Calculations on AgCu2O4 [P-1] (ordered, space group P-1, 50% unlike pairs) with MACE-MPA-0 (machine-learned potential) (remark: doubtful: it relaxed to a cell whose proportions differ from the given one's by over 8%) yield a relative energy taking the P-1 atomic ordering with 67% unlike-species pairs as zero of 29.73 meV atom⁻¹.